Computed values

Formula & Symmetry & System & Theory & Density of states within about 0.2 eV of the Fermi level [states/eV per atom] & Mean Fermi velocity [10⁵ m/s] \\
\hline
RuNi2Sn & Fm-3m & - & PBEsol & 1.231 & 1.571 \\
HfZrN2 & P4/mmm & +2.4% biaxial strain in the (001) plane, other dimensions held & LAK & 0.315 & 9.988 \\